formula & space group & system & theory & remark & result & experiment \\
\hline
GaAl3Sb4 & Cc & Zn substituting for Al (site 1 of 3), 1 in 12 & r²SCAN & - & cell length a 8.709 Å; lattice parameter b 17.45 Å; length of lattice vector c 7.530 Å; average distance from the dopant site to its 4 nearest neighbors 2.630 Å; ΔV/V (per-atom volumes) -0.396 % & - \\
Ba$_2$TiPbO$_6$ & Fm$\bar{3}$m, no. 225 & N$_{O}$, 1/18 substitution & LDA+U & - & net spin magnetic moment per cell 1 μB; highest spin magnetic moment among all atomic sites 0.692 μB & - \\
CaPdF$_4$ & I4/mcm, no. 140 & Sc$_{Ca}$, 1/4 substitution & r²SCAN & - & ΔE$_{sub}$ -0.45 eV & - \\
Ca$_3$Rh$_8$In & R3m, no. 160 & Pd$_{Rh}$ (site 2 of 4), 1/32 substitution & PBEsol & - & ΔE$_{sub}$ -0.49 eV & - \\
CsLiSeO$_4$ & F$\bar{4}$3m, no. 216 & - & r²SCAN & - & formation enthalpy -1.56 eV/atom & - \\
HfSn$_4$SSe$_9$ & Cm, no. 8 & two-dimensional (2D) nanosheet, 1 monolayer & rVV10 & doubtful & ionization potential 5.96 eV & - \\
ZrTe & - & Cl$_{Te}$ in a sheet, 1/18 substitution & r2SCAN+SOC & doubtful: it includes the strain energy of another functional's geometry & ΔE$_{sub}$ 0.14 eV & - \\
Ca$_2$Pd$_6$Si & R$\bar{3}$m, no. 166 & (0001) surface plane, 5.0 Å thick layer & HSE06 & doubtful: it includes the strain energy of another functional's geometry & specific surface energy 1.04 J/m^2 & - \\
TiSi$_3$TaC$_5$ & P3m1, no. 156 & Li$_{i}^{×}$, 40-atom supercell & SOGGA11 & - & average DOS within approximately ±0.4 eV of the Fermi level 0.198 states/eV per atom & - \\
Ba3SiO5 & P-43m & - & HSE06+BSE & - & reflectance at 589 nm 10.35 %; n(589 nm) 1.949 & - \\
V$_2$Ru$_3$Ir$_3$ & P$\bar{6}$m2, no. 187 & Au$_{Ir}$, 1/9 substitution & PBEsol & - & ΔE$_{sub}$ 1.14 eV & - \\
USb$_2$ & P4/nmm, no. 129 & P$_{Sb}$ (5-fold site), 1/16 substitution & r²SCAN & doubtful: the result may have an error that comes from the set-up or the analysis & net spin magnetic moment per cell 0.214 μB & - \\
RbMgSbBr6 & P312 & (11-20) surface, 14.1 Å film & HSE06 & - & specific surface energy 0.10 J/m^2 & - \\
Hf$_2$TaNi & P4/mmm, no. 123 & (110) surface plane, 6.6 Å thick layer & r2SCAN+rVV10 & - & average DOS within approximately ±0.2 eV of the Fermi level 0.897 states/eV per atom & - \\
Hf$_2$ZrS$_2$Se$_4$ & C2/m, no. 12 & two-dimensional (2D) nanosheet, 1 monolayer & GLLB-SC & doubtful & electron effective mass 0.40 mₑ & - \\
PtNi$_3$Al$_6$ & P3m1, no. 156 & (11$\bar{2}$0) surface plane, 8.1 Å thick layer & r²SCAN & - & calculated band gap E$_g$ 0.00 eV & - \\
LaNiCu$_2$ & R3m, no. 160 & (11$\bar{2}$0) surface plane, 8.2 Å thick layer & LDA & - & calculated band gap E$_g$ 0.00 eV & - \\
RuCu$_3$Zn$_4$ & P4/mmm, no. 123 & V$_{Ru}^{×}$, 32-atom supercell & PBEsol & - & average DOS within approximately ±0.4 eV of the Fermi level 0.372 states/eV per atom & - \\
FrTlCl$_3$ & Fm$\bar{3}$m, no. 225 & (110) surface plane, 7.8 Å thick layer & HSE06 & - & electron affinity χ 4.01 eV & - \\
ScIrBi & F$\bar{4}$3m, no. 216 & Ar$_{i}^{×}$, 24-atom simulation cell, with respect to the elemental phases & r²SCAN & - & formation energy E$_f$ 4.30 eV & - \\
WAl$_5$ & P6$_3$22, no. 182 & Re$_{W}$, 1/6 substitution & MS0 & doubtful: it includes the strain energy of another functional's geometry & ΔE$_{sub}$ -0.27 eV & - \\
Ag2MnCl5 & P1 & - & HSE06 & - & calculated widest band gap in the vicinity of the Fermi level 1.629 eV; calculated energy of the lowest unoccupied state relative to the highest occupied state 1.629 eV; highest spin magnetic moment among all atomic sites 3.772 μB & - \\
wurtz-kesterite Cu$_2$ZnSiS$_4$ & - & - & DSH & - & calculated widest band gap in the vicinity of the Fermi level 3.663 eV; calculated energy of the lowest unoccupied state relative to the highest occupied state 3.663 eV & Cu2ZnSiS4 (β): optical gap 3.2 eV (powder, approximate, absorption edge of α/β mixture, diffuse reflectance) \\
Ca$_2$ZnGa$_4$Al$_3$ & P$\bar{4}$m2, no. 115 & Cd$_{Zn}$, 1/4 substitution & WC & - & average DOS within approximately ±0.4 eV of the Fermi level 0.223 states/eV per atom & - \\